Calculated properties

GeSi₃ in Pm, arsenic at the germanium position (As_Ge) (next to 4 Si), 1 of 8 replaced by r²SCAN -> substitution energy E_sub 0.38 eV
CsCl-type IrAl, germanium at the iridium position (Ge_Ir), 1 of 16 replaced by GGA-PBEsol -> substitution energy E_sub 3.11 eV
C54 TiSi2 in Fddd, Ag substituting for Ti, 1 in 12 by GGA-PBEsol -> substitution energy E_sub 3.51 eV
CdHgZn₂Te₄ in R3m, silver at the zinc position (Ag_Zn) (site 2 of 2), 1 of 8 replaced by HSE -> substitution energy E_sub 1.42 eV
HfZr₂TaS₈ in C2/m, selenium at the sulfur position (Se_S) (site 3 of 4), 1 of 16 replaced by rev-vdW-DF2 (remark: doubtful: it includes the strain energy of another functional's geometry) -> substitution energy E_sub 0.64 eV
L12 TaIr3 in Pm-3m, Sc substituting for Ta, 1 in 8 by r2SCAN+rVV10 (remark: doubtful) -> substitution energy E_sub -0.20 eV
Ca₅ZnO₆ in C2/m, gallium at the zinc position (Ga_Zn), 1 of 4 replaced by r2SCAN+D3(BJ) -> substitution energy E_sub 1.27 eV
In₆TeS₃Se₂ in P3m1, phosphorus at the sulfur position (P_S) (site 2 of 3), 1 of 9 replaced by SevenNet-0 (machine-learned potential) (remark: doubtful: it includes the strain energy of another functional's geometry) -> substitution energy E_sub 1.26 eV